First-principles data

At the rev-vdW-DF2 level, a sheet of BiSbSe3 (isotropic in-plane strain of +4%) shows a strain energy of 23.80 meV/atom and a mean in-plane 2D stress (positive = tensile) of 2.964 N/m.
According to PBEsol, Cr3Fe3Ni2C2 (P-4m2) (-0.8% uniaxial strain along [110]) (remark: doubtful) has an a of 3.719 Å, a length of lattice vector c of 7.479 Å, a ρ of 7.466 g cm⁻³, an average nearest-neighbor distance ⟨dNN⟩ of 2.008 Å, a minimum first-shell distance around Ni of 2.590 Å and a distance from Ni to its farthest first-shell neighbor of 2.685 Å.